First-principles data

amorphous Si-N-O (40 at.% N and 20 at.% O, balance Si), substitutional iridium impurity at the silicon site, mean over sites
functional: r²SCAN
remark: the same calculation in HSE06 failed its lab check in oxides; a learned potential made the glass
E(+1/0) - E_VBM: 0.41 eV
acceptor ionization energy (0/-1): 1.54 eV
E(-1/-2) - E_VBM: 2.62 eV

amorphous TeO2, H on O's site, mean over sites
functional: HSE
remark: this method failed its lab check; a learned potential made the glass
E(+1/0) - E_VBM: 2.86 eV
donor ionization energy (+1/0): 1.07 eV
acceptor ionization energy (0/-1): 1.81 eV
E_CBM - E(0/-1): 2.11 eV
E(+1/-1) - E_VBM: 2.33 eV
E_CBM - E(+1/-1): 1.59 eV

amorphous O-Sc (40 at.% Sc, balance O), substitutional hafnium impurity at the scandium site, mean over sites
functional: r²SCAN
remark: the same calculation in HSE06 failed its lab check; a learned potential made the glass
E(+1/0) - E_VBM: 3.98 eV
acceptor ionization energy (0/-1): 4.03 eV
E(+1/-1) - E_VBM: 4.01 eV

amorphous O-Zr-Al (18.2 at.% Zr and 18.2 at.% Al, balance O), substitutional tungsten impurity at the zirconium site, mean over sites
functional: r²SCAN
remark: the same calculation in HSE06 failed its lab check; a learned potential made the glass
E(+2/+1) - E_VBM: 2.24 eV
E(+1/0) - E_VBM: 2.90 eV
acceptor ionization energy (0/-1): 3.57 eV

amorphous LaAlO3, F on O's site, mean over sites
functional: r²SCAN
remark: the same calculation in HSE06 failed its lab check; a learned potential made the glass
E(+1/0) - E_VBM: 3.80 eV
acceptor ionization energy (0/-1): 3.70 eV
E(+1/-1) - E_VBM: 3.75 eV

amorphous GeO2, Ti on Ge's site, mean over sites
functional: r²SCAN
remark: the same calculation in HSE06 failed its lab check; a learned potential made the glass
E(+1/0) - E_VBM: -0.18 eV

amorphous O-In-Ga-Zn (14.3 at.% In, 14.3 at.% Ga and 14.3 at.% Zn, balance O), substitutional selenium impurity at the gallium site, mean over sites
functional: r²SCAN
remark: the same calculation in HSE06 failed its lab check; a learned potential made the glass
E(+3/+2) - E_VBM: 0.35 eV
E(+2/+1) - E_VBM: -0.13 eV
E(+1/0) - E_VBM: 2.34 eV
E(+3/+1) - E_VBM: 0.11 eV

amorphous O-La (40 at.% La, balance O), substitutional silicon impurity at the lanthanum site, mean over sites
functional: HSE
remark: this method failed its lab check; a learned potential made the glass
E(+1/-1) - E_VBM: 4.08 eV
E_CBM - E(+1/-1): 0.70 eV